Simulation summary

H-loss channel forming CO₂⁻ in DEA to gaseous HOCO, parent molecule: hydroxyformyl radical
functional: ωB97M-V//ωB97X-D3(BJ)
remark: not checked against measurements
thermochemical threshold energy at 0 K: 0.48 eV

amorphous Ga-Zn oxide (Ga:Zn = 2:1), Zn atom (neighbours O at 1.92, 1.97, 2.01 and 2.45 Å; nearest metal Zn at 2.93 Å; 3.8 Å from the defect) at an O vacancy holding one H (charge 0; as H on metal; the missing O was bonded to 2 Ga and 1 Zn; nearest metals Zn at 1.8 Å, Ga at 1.8 Å, Ga at 2.4 Å, Ga at 3.0 Å and Ga at 3.3 Å)
functional: HSE06 on r²SCAN geometries
remark: a learned potential made the glass; this form is never the stable one in HSE06
net s spin on the atom (in its PAW sphere): -0.003 electrons
net p spin on the atom (in its PAW sphere): -0.002 electrons
net d spin on the atom (in its PAW sphere): 0.001 electrons

beta-Si3N4 (P63/m), vacancy of N next to interstitial H, charge +1, spin 1/2, on the N site with 3 Si at a mean 1.73 Å, about Cs symmetry, nucleus: N with 3 Si at 1.71 to 1.75 Å, 1.71 Å from the atom with the most spin, mean of 2 alike
functional: PBEsol on HSE06 geometries
remark: this charge is never the stable one
isotropic ¹⁴N hyperfine coupling a: 9.99 MHz
axial ¹⁴N hyperfine coupling b (A∥ = a + 2b): 1.92 MHz
quadrupole coupling eQVzz/h of ¹⁴N: -2.12 MHz
net spin on the atom (in its Voronoi cell): 0.040 electrons

amorphous gallium zinc oxide with an atomic Ga:Zn ratio of 1:1, Ga atom (neighbours O at 1.79, 1.86, 1.89 and 1.90 Å; nearest metal Ga at 2.96 Å; 5.03 Å from the defect) at an O vacancy (charge +1; the missing O was bonded to 1 Ga and 2 Zn; nearest metals Zn at 1.6 Å, Zn at 2.0 Å, Ga at 2.8 Å, Ga at 3.2 Å and Ga at 3.4 Å)
functional: HSE06 on r²SCAN geometries
remark: not checked against measurements; a learned potential made the glass; this method's Ga and In couplings were 30 to 70% too small in two measured radicals; the isotropic part lacks core polarization; this form is never the stable one in HSE06
isotropic ⁶⁹Ga hyperfine coupling: 42.2 MHz
principal ⁶⁹Ga hyperfine value (smallest in size): 40.7 MHz
principal ⁶⁹Ga hyperfine value (middle in size): 40.7 MHz
principal ⁶⁹Ga hyperfine value (largest in size): 45.3 MHz

gas-phase dissociative ionization e⁻ + AcOMe → CH3C(O)OCH2 + H⁺ + 2 e⁻, parent molecule: methyl acetate
functional: ωB97M-V//ωB97X-D3(BJ)
remark: a structure keeps a stray imaginary mode
thermochemical threshold energy at 0 K: 17.62 eV

the gas-phase dissociation Ir(acac)2 → Ir(acac) + acac, acac: acetylacetonato
functional: PBE0-D3(BJ)//ωB97X-D3(BJ)
remark: not checked against measurements
bond dissociation energy at 0 K: 5.03 eV

InGaZnO₄ quenched into the amorphous state at 3 K ps⁻¹, O atom (bonded to 2 In, 1 Ga and 1 Zn; 2.53 Å from the defect) at interstitial H (charge -1; as H on metal; nearest metals Zn at 1.8 Å, In at 1.9 Å, Zn at 2.5 Å, In at 3.4 Å and Zn at 3.5 Å)
functional: r2SCAN
remark: not checked against measurements; a learned potential made the glass; usually not the lowest form at this charge; includes a lasting rearrangement of the glass; without the cell's charged background, about 0.2 eV higher per unit of positive charge; with the core hole its sign may differ
initial-state O 1s binding-energy shift (relative to its element's mean in the defect-free film): -0.05 eV
initial-state O 1s binding-energy shift (relative to the same atom without the defect): -0.25 eV

reaction Cu(cod)* → Cu* + cod* on Al-terminated θ-CuAl2(001), cod: 1,5-cyclooctadiene
functional: r²SCAN+rVV10//rev-vdW-DF2
remark: this method puts whole depositions too far uphill; the surface itself rearranges
reaction energy (each species adsorbed separately): 0.16 eV

tetragonal PbTiO₃ with Zr replacing Ti at the 180° domain wall on (100), with a and b clamped to SrTiO3, charge 0, defect at (0.5, 0.5, 0.5) of the non-polar parent's cell, one defect per 65 Å² of wall
functional: r²SCAN+rVV10
remark: not checked against measurements
binding energy to the wall (positive if they attract): 0.075 eV
size of its energy difference between the two domains: 0.001 eV

a 4-atom Al cluster on bare monoclinic HfO2(-111), unreacted with the surface
functional: r²SCAN+rVV10
remark: this method missed its lab check
energy of the heaped or upright form less the flat-lying form: 0.22 eV

amorphous indium zinc oxide with an atomic In:Zn ratio of 1:2, Zn atom (bonded to 4 O; 3.47 Å from the defect) at interstitial H (charge -1; as a hydroxyl; nearest metals Zn at 2.5 Å, Zn at 2.5 Å, Zn at 2.7 Å, In at 2.9 Å and Zn at 3.1 Å)
functional: r2SCAN
remark: not checked against measurements; a learned potential made the glass; it may ionize in a larger cell; metals trap two of the electrons, and in HSE06 such forms are almost never as stable as charge +1; includes a lasting rearrangement of the glass; without the cell's charged background, about 0.2 eV higher per unit of positive charge; with the core hole its sign may differ
initial-state Zn 1s binding-energy shift (relative to its element's mean in the defect-free film): -0.10 eV
initial-state Zn 1s binding-energy shift (relative to the same atom without the defect): -0.04 eV

wurtzite InN, Naᵢ defect, with chemical potentials relative to the elements of -0.84 eV for Na
functional: r²SCAN with HSE06 band edges
remark: an unsure finite-size correction; a lower state may be missing; not checked against measurements
formation energy with Fermi level at valence band top (charge +1): 0.63 eV
formation energy with Fermi level in mid gap: 0.97 eV

IrF adsorbed on Ir(111) with an O precoverage of 7.8 nm⁻², 1.03 nm² cell
functional: optB88-vdW//rev-vdW-DF2
remark: the same calculation in rev-vdW-DF2 missed its lab check on clean surfaces
formation energy (against Ir(s), HF(g) and H2(g)): 1.53 eV
change in adsorption energy from the clean surface (positive if weaker): 0.96 eV

an isolated pair of neutral Ga and Os atoms, lowest electronic state found
functional: scalar-relativistic r²SCAN
highest occupied orbital energy (1.4 Å apart): -4.48 eV
highest occupied orbital energy (1.5 Å apart): -4.71 eV
highest occupied orbital energy (1.6 Å apart): -4.62 eV
highest occupied orbital energy (1.8 Å apart): -4.12 eV
highest occupied orbital energy (2 Å apart): -4.44 eV
highest occupied orbital energy (2.2 Å apart): -4.69 eV

hydrogen on oxygen's site in a stack of monoclinic HfO₂(010) sandwiched between TiN(001) electrodes, 1.8 Å from the electrode's outer plane at interface 1, at a site bonded to 3 Hf + 1 Ti, 9.4×10¹³ per cm²
functional: HSE06
remark: one site in one model
number of Bader electrons that the electrode gains from the defect: 0.49
Bader charge of the H atom: -0.62 e

Zn (P6₃/mmc, hexagonal), coherent twin interface on the (101̄1) plane, after sliding sideways from the ideal structure
functional: LDA on r²SCAN geometries
remark: not checked against measurements
fault energy: 221 mJ/m²

gas-phase dissociative ionization e⁻ + IrCp(CO)(N2) → Ir(CO)(N2)⁺ + Cp + 2 e⁻
functional: r²SCAN-D4//ωB97X-D3(BJ)
remark: not checked against measurements
thermochemical threshold energy at 0 K: 11.96 eV

MoP (P6̄m2, hexagonal), freestanding 0.84-nm-thick (101̄0)-oriented thin film, 6 atomic layers, unlike faces with the top one P-terminated, 300 K, current along [0001]
functional: PBEsol on rescaled r²SCAN geometries
remark: not checked against measurements
ballistic conductance per width (Fermi level shifted by -0.2 eV): 8.75 G₀/nm
ballistic conductance per width (Fermi level shifted by -0.1 eV): 9.83 G₀/nm
ballistic conductance per width (Fermi level shifted by +0.1 eV): 7.35 G₀/nm
ballistic conductance per width (Fermi level shifted by +0.2 eV): 5.92 G₀/nm

gaseous bis(cyclopentadienyl)dimethyltitanium (TiCp2Me2), C atom (bonded to 3 H and Ti; one of 2 alike), isolated molecule
functional: RPBE ΔSCF on r²SCAN+rVV10 geometries
core-level C 1s binding energy (from the vacuum level, calibrated to one measured line): 288.31 eV
core-level C 1s binding-energy shift (relative to C bonded to 4 H in gaseous CH4): -2.53 eV

clean (100) facet of TiN, ordered monolayer of the thiol C2H6S (R-SH → RS* + ½ H2, R = ethyl), 3.2 molecules per nm², 2 per cell
functional: rev-vdW-DF2
remark: this kind of calculation missed its lab check
monolayer thickness (from the uncoated surface's top atom to the molecules', not counting H): 3.7 Å

the gas-phase dissociation HfF3(OH)⁻ → HfF2(OH) + F⁻
functional: ωB97M-V//ωB97X-D3(BJ)
remark: not checked against measurements
dissociation energy at 0 K: 3.62 eV

ordered Hf₀.₅Zr₀.₅O₂ (Pc, monoclinic), V_{O}-Al_{Hf} pair, polar orthorhombic phase, Hf and Zr in alternate (001) planes, charge -1, on the O site with 2 Hf at 2.13 to 2.25 Å and 2 Zr at 2.13 to 2.26 Å
functional: r2SCAN
remark: the vacancy's electrons may be shared out unevenly
Bader charge of Zr (one atom 3.0 Å from the defect's centre): 2.29 e
Bader charge of O (one atom 3.0 Å from the defect's centre): -1.41 e
Bader charge of O (one atom 3.1 Å from the defect's centre): -1.33 e
Bader charge of O (one atom 3.3 Å from the defect's centre): -1.36 e
Bader charge of O (one atom 3.7 Å from the defect's centre): -1.35 e
Bader charge of O (one atom 4.3 Å from the defect's centre): -1.32 e

Cl substituting for Al at the coincidence interface of Al3Sc(111) with Ti(0001), one solute atom per 0.87 nm², matched at 1:4 surface cells, rotated by 0°, Ti strained by -1.6% and -1.6%
functional: PBEsol
remark: not checked against measurements; an idealized interface, with no sites tried inside the Ti
segregation energy from a substitutional site in bulk Al3Sc (negative if bound) (most stable site): -1.17 eV

amorphous Al2O3 with 7.2 OH per nm², carrying the product of O-H* + Ru(EtCp)2 → O-Ru(EtCp)* + EtCpH, H2 adsorbed, 1.11 nm² cell, gas at 10 Pa
functional: transition-state theory on optB88-vdW//r²SCAN+rVV10
remark: not checked against measurements; one patch of a glass that a learned potential made; the adsorbed molecule has a nearly broken bond; the slab has a lower form
log10 of the equilibrium fractional coverage by the intact molecule, ignoring reactions (250 °C): -10.4

clean Mo(110) single-crystal surface, ordered monolayer of the phosphonic acid C12H11O3P (R-PO(OH)2 → RPO3H* + ½ H2, R = biphenyl-4-yl), 4.09 molecules per nm², 2 per cell
functional: r²SCAN+rVV10 on rev-vdW-DF2 geometries
remark: not checked against measurements
reaction energy per molecule (from the uncoated surface and the gas, negative if favourable): -3.60 eV
work function of the uncoated surface: 4.77 eV

Ag–Sn pair (neutral atoms, isolated), lowest electronic state found, relative to the separate atoms
functional: scalar-relativistic Hartree-Fock
remark: not checked against measurements
interaction energy (1.4 Å apart): 48.41 eV
interaction energy (1.5 Å apart): 31.28 eV
interaction energy (1.6 Å apart): 20.24 eV
interaction energy (1.8 Å apart): 8.355 eV
interaction energy (2 Å apart): 3.192 eV
interaction energy (2.2 Å apart): 0.918 eV

Sr₃Rh₈B₆ (Fmmm, orthorhombic), r2SCAN structure, axes a < b < c
functional: r²SCAN+SOC
product ρλ of resistivity and mean free path (constant mean free path, along a): 21.0 ×10⁻¹⁶ Ω m²
product ρλ of resistivity and mean free path (constant mean free path, along b): 24.3 ×10⁻¹⁶ Ω m²
product ρλ of resistivity and mean free path (constant mean free path, along c): 21.7 ×10⁻¹⁶ Ω m²
product ρλ of resistivity and mean free path (constant mean free path, from the conductivity's mean over directions): 22.3 ×10⁻¹⁶ Ω m²

In(OH)₂(H₂O)-AsH₂ + H₂O₂ reaction in water (In–As bond oxidation, cluster model of InAs), 3 further explicit waters, etchant at 1 mol/L, multistep oxidation
functional: LC-ωPBE-D3(BJ)/SMD//B3LYP-D4
remark: this method missed its lab check; B3LYP-D4 and ωB97M-V disagree, so the saddle may be misplaced; the metal has fewer neighbors than in many solids, so may react far more easily than its film; the metal may hold too few waters; ωB97M-V's barriers on metals are below measured ones
Gibbs energy barrier at 25 °C (largest rise from the reactants or any minimum reached first): 143.6 kJ/mol
log10 of the Eyring rate per bond in s⁻¹ (25 °C, 1 mol/L of etchant): -12.4

amorphous indium gallium oxide with an atomic In:Ga ratio of 3:1, In atom (bonded to 5 O and 1 H; to 6 O without the defect; 2.03 Å from the defect) at an O vacancy holding two H (charge 0; as two H on metals; the missing O was bonded to 3 In; nearest metals In at 1.9 Å, In at 2.1 Å, In at 2.1 Å, In at 3.7 Å and In at 3.7 Å)
functional: r2SCAN
remark: such values missed their lab check, which had only other elements; a learned potential made the glass
quadrupole coupling C_Q of ¹¹⁵In: -134 MHz
field-gradient asymmetry η: 0.87

gas-phase reaction PEt3 + H2O → PEt2(OH) + C2H6
functional: transition-state theory on ωB97M-V//PBE0-D3(BJ)
remark: not checked against measurements; the barrier from the reactants' complex may be much higher
log10 of the rate per molecule in s⁻¹ under 100 Pa of the co-reactant (200 °C): -31.2
log10 of the rate per molecule in s⁻¹ under 100 Pa of the co-reactant (300 °C): -25.3
log10 of the rate per molecule in s⁻¹ under 100 Pa of the co-reactant (400 °C): -21.1

Ru (P6₃/mmc, hexagonal), kink in the densely packed steps, which alternate between type A and type B, on the (0001) facet, unreconstructed, from the vicinal (-1 3 -2 18) surface with kinks 6.7 Å apart and terraces 8.4 Å wide, mean of the A and B steps
functional: PBEsol
lowering of the kink energy by relaxation: 15 meV
number of missing neighbours per kink (within 3.15 Å, beyond the straight step's): 1

organosilica glass (SiCOH) with equimolar CH3 and Si (model composition Si₂₂C₂₂O₃₃H₆₆), one Ne atom, at one cell's bottleneck, centred 1.28 Å from the nearest atom of the undisturbed glass, closest contact Ne to H 2.22 Å
functional: rev-vdW-DF2 on r²SCAN+rVV10 geometries
remark: not checked against measurements; the glass is a bond-switching model
barrier to permeation (highest point of the easiest path through the glass, relative to the free gas): 0.34 eV
barrier to diffusion (highest point of the easiest path through the glass, relative to the lowest site): 0.41 eV